Calculated properties

r2SCAN predicts that Ag<sub>6</sub>ClO<sub>8</sub>Y (space group Fm-3m, cubic) has a mean Bader charge (Ag) of 1.05 e, a mean Bader charge (Y) of 2.29 e, a mean Bader charge (Cl) of -0.76 e and a mean Bader charge (O) of -0.98 e.

r²SCAN+rVV10 predicts that C<sub>6</sub>H<sub>4</sub>N<sub>2</sub>S<sub>2</sub> (space group P2<sub>1</sub>/c, monoclinic) has a mean Bader charge (C) of 0.25 e, a mean Bader charge (H) of 0.13 e, a mean Bader charge (N) of -1.28 e and a mean Bader charge (S) of 0.26 e.

r2SCAN predicts that Co<sub>2</sub>NbRu (space group P4/mmm, tetragonal) has a mean Bader charge (Nb) of 1.21 e, a mean Bader charge (Co) of -0.26 e and a mean Bader charge (Ru) of -0.70 e.

r2SCAN predicts that AgPtSc (space group Cmcm, orthorhombic) has a mean Bader charge (Sc) of 1.67 e, a mean Bader charge (Pt) of -1.39 e and a mean Bader charge (Ag) of -0.27 e.